DFT results

Task: estimate the r2SCAN-D4//ωB97X-D3(BJ) result for the gas-phase dissociative electron attachment e⁻ + SiH3(NHMe) → SiH3 + NHMe⁻ (remark: not checked against measurements).
Answer: thermodynamic threshold energy at 0 K 3.47 eV

Q: What does B3LYP-D4/C-PCM give for the third intermediate in the aqueous cleavage of the Ge-O bond of GeF3-OSiH3 (a cluster model of SiGe's oxide) by OH⁻ (3 further explicit waters, etchant at 1 mol/L, associative path; at this point: adduct)?
A: The length of the Ge–O bond to the leaving group is 2.082 angstrom.